{"formula": "sodium hafnate", "sg": "#12", "xc": "r2SCAN+rVV10", "total (electronic + ionic) dielectric constant": 11.8}
{"formula": "SrAc2O4", "sg": "#122", "xc": "r²SCAN", "total (electronic + ionic) dielectric constant": 30.4}
{"formula": "HfZrO4", "sg": "I41/a", "xc": "r²SCAN", "total (electronic + ionic) dielectric constant": 74.4, "experiment": "Hf0.5Zr0.5O2 (alloy, Pca21): static permittivity = 36 (10 nm film, 1 kHz, zero bias, oxygen-rich (10 s ozone dose), ferroelectric, small-signal capacitance)"}
{"formula": "K2MoO3F2", "sg": "Pna21", "xc": "r²SCAN", "total (electronic + ionic) dielectric constant": 9.1}
{"formula": "Na4LiMg2AlF12", "sg": "R3", "xc": "r²SCAN", "total (electronic + ionic) dielectric constant": 9.8}
{"formula": "CsLaF4", "sg": "#123", "xc": "r²SCAN", "total (electronic + ionic) dielectric constant": 8.4}
{"formula": "lithium sodium sulfate", "sg": "#82", "xc": "r²SCAN", "total (electronic + ionic) dielectric constant": 6.3}
{"formula": "Ga2S3", "sg": "C2", "xc": "r2SCAN+rVV10", "total (electronic + ionic) dielectric constant": 9.9, "experiment": "Ga2S3 (γ, F-43m): static permittivity = 7.5 (298 K, infrared reflectivity)"}